PBEsol run on Fe4Pt2Pd3 (C2/m), (100) surface plane, 16.0 Å film (remark: doubtful) finished: spin polarisation in the vicinity of the Fermi level = -60.30 %
r²SCAN run on CrV2S4 (P-1), phosphorus-for-sulfur substitution (P_S) (5-fold site), 1 in 16 (remark: doubtful) finished: spin polarisation in the vicinity of the Fermi level = -1.72 %, maximum site-projected spin moment = 2.751 μ_B
PBEsol run on VCo9Al2 (P4/mmm), neutral aluminum vacancy (Vac_Al), 48-atom cell (remark: doubtful: the cells may be in different spin or electronic states, so their differences needn't come from the stated change) finished: spin polarisation in the vicinity of the Fermi level = -54.64 %, net magnetic moment of the simulation cell (spin only) = 39.25 μ_B
MS1 run on Mg8MnNi15 (R-3m) (remark: doubtful) finished: spin polarisation in the vicinity of the Fermi level = -0.49 %
r²SCAN run on MgSc3S (Pm-3m), iron-for-magnesium substitution (Fe_Mg), 1 in 8 finished: spin polarisation in the vicinity of the Fermi level = -1.70 %, net magnetic moment of the simulation cell (spin only) = 1.182 μ_B, maximum site-projected spin moment = 2.824 μ_B
r2SCAN+rVV10 run on Fe7Ir (I4/mmm), (100) surface plane, 6.0 Å film (remark: doubtful) finished: spin polarisation in the vicinity of the Fermi level = -59.20 %
PBEsol run on MnCu2Ga (Fm-3m), (110) surface, 8.3 Å film (remark: doubtful) finished: spin polarisation in the vicinity of the Fermi level = -20.74 %
r²SCAN run on ScVF6 (Fm-3m), neutral vanadium antisite on the scandium site, 32-atom cell (remark: doubtful: the run may have ended in a false, metastable or unconverged electronic or spin state) finished: spin polarisation in the vicinity of the Fermi level = 100 %
PBEsol run on CoCu3 (P-6m2), (11-20) surface, 7.5 Å film (remark: doubtful) finished: spin polarisation in the vicinity of the Fermi level = -44.29 %
r²SCAN run on EuPdP (P63/mmc), (11-20) surface plane, 6.2 Å film finished: spin polarisation in the vicinity of the Fermi level = 53.78 %, maximum site-projected spin moment = 6.790 μ_B
r2SCAN+rVV10 run on Co2AgAl (P-6m2), (11-20) surface plane, 4.0 Å film (remark: doubtful) finished: spin polarisation in the vicinity of the Fermi level = -10.78 %
r²SCAN run on NaCl-type cerium antimonide, (001) surface plane, 15.7 Å film (remark: doubtful) finished: spin polarisation in the vicinity of the Fermi level = 95.18 %
PBEsol run on Ba3Cr2O8 (barium chromate(V)) (R-3m), lanthanum-for-barium substitution (La_Ba) (6-fold site), 1 in 6 finished: spin polarisation in the vicinity of the Fermi level = 99.20 %, net magnetic moment of the simulation cell (spin only) = 5 μ_B, maximum site-projected spin moment = 1.127 μ_B
optPBE-vdW run on Cd7ZnO8 (P4/mmm), copper-for-cadmium substitution (Cu_Cd) (site 3 of 4), 1 in 14 finished: spin polarisation in the vicinity of the Fermi level = -43.29 %, net magnetic moment of the simulation cell (spin only) = 1.127 μ_B, maximum site-projected spin moment = 0.593 μ_B
r²SCAN run on MnCu3Al4 (P4/mmm), (110) surface, 4.1 Å film (remark: doubtful) finished: spin polarisation in the vicinity of the Fermi level = -25.70 %
PBEsol run on Ba3ScTi2O9 (P-3m1) (remark: doubtful) finished: spin polarisation in the vicinity of the Fermi level = -14.00 %